Calculated properties

| Crystal | Symmetry | Case | Theory | Remark | Result |
|---|---|---|---|---|---|
| Br4 Cs1 H2 Rb1 | I422 | - | LAK | - | mean atomic volume 32.3 Å^3/atom |
| hafnium gallium antimonide Hf2GaSb3 | P-4m2 | under an applied pressure of 3 GPa | TPSS | - | density of states N(E) averaged over approximately EF ± 0.2 eV 0.359 states/eV per atom |
| intermetallic BaSr2Ca3Mg6 | C2/m | - | HISS+SOC | - | mean atomic volume 35.6 Å^3/atom |
| intermetallic CoCu2In2 | P3m1 | - | r2SCAN | doubtful | lowest Γ-point phonon frequency excluding acoustic modes (imaginary reported as negative) -58.34 cm-1 |
| Al3SeS | P2/m | - | r2SCAN | - | density of states N(E) averaged over approximately EF ± 0.2 eV 0.182 states/eV per atom |
| cadmium titanium tin carbide CdTi4SnC2 | P-6m2 | - | PBEsol | - | ΔEf -0.73 eV per atom |
| intermetallic Li6ZrSn | Amm2 | - | PET-OMat-S (machine-learned potential) | - | ΔEf -0.04 eV per atom |
| intermetallic NiAgCu3 | Imm2 | - | r2SCAN+rVV10 | doubtful: it includes the strain energy of another functional's geometry | ΔEf 0.11 eV per atom |
| scandium indium aluminum nitride Sc2InAlN4 | R3m | - | HSE06 | - | calculated E_gap 2.06 eV |
| Al2 As2 Ga2 P1 Sb1 | Fmm2 | - | LDA | - | mean atomic volume 23.3 Å^3/atom |
| ZrPbO4 | Cmmm | on the lattice of ZrSnO4 | HSE06 | - | calculated minimum direct band gap 3.087 eV |
| intermetallic PtRhCuAl3 | I4/mmm | - | r2SCAN | - | calculated E_gap 0.00 eV |